Calculated properties

Al2O3/Al0.25Ga0.75N(0001) with Si_Ga near the interface, 3.4 Å deep in Al0.25Ga0.75N, interface 1, Ga-face (0001) Al0.25Ga0.75N/Al2O3; TASK (remark: one site in one model; shallow levels aren't counted); lowest-energy charge state over the entire Al0.25Ga0.75N bandgap: 1 e